At the DFT-LDA level, K2Ti2F4Br3Cl in I4mm (remark: doubtful: it includes the strain energy of another functional's geometry) shows an energy of mixing from KTiF2Cl2 and KTiF2Br2 in the P4/mmm structure of 2.418 meV/atom.